Computed values

formula  system  functional  remark  result
the gas-phase dissociation RuCl2Br2⁺ → RuClBr2⁺ + Cl  -  ωB97M-V//ωB97X-D3(BJ)  not checked against measurements; a ground state's spin is unsure  D(0 K) 2.35 eV
coherent epitaxial Os film on Mg(0001)  1-monolayer film  r²SCAN+rVV10  -  vacuum level relative to the Fermi level 5.35 eV; nearest-neighbour distance between first-layer atoms and substrate Mg atoms 2.68 Å; absolute value of the Hirshfeld-projected spin moment per atom, top layer 1.11 μ_B; d-band centre of the outermost atomic layer, referenced to the Fermi energy -0.84 eV
amorphous Al2O3 with 7.2 OH per nm²  reaction O-[C4H12NSi]* + WF6 → O-WF5* + [C4H12NSi]F at a full inhibitor layer of bis(dimethylamino)dimethylsilane (bound by SiMe2(NMe2)2 + H* → SiC4H12N* + C2H7N; 1.8 per nm²), 1.11 nm² cell, gas at 10 Pa  transition-state theory on r²SCAN+rVV10  not checked against measurements; an unconfirmed saddle; one patch of a glass that a learned potential made; the slab has a lower form; with estimated vibrations  lg(A/s⁻¹) for the forward reaction of the adsorbed reactant, T = 400 °C 11.8; log10 of the surface reaction rate constant relative to the adsorbed state, k in s⁻¹, T = 400 °C 2.5
P42/nmc tetragonal HfO₂ containing 6.25% magnesium and 12.5% tantalum on the metal sites  relaxed lattice parameters and positions (zero stress), one Hf₂₆Ta₄Mg₂O₆₄ SQS, no configurational averaging  HSE06  not checked against measurements; the tetragonal cell is distorted, and is tetragonal only on average  shortest cell edge in the pseudocubic setting 5.054 Å; intermediate pseudocubic lattice parameter 5.065 Å; longest pseudocubic axis 5.243 Å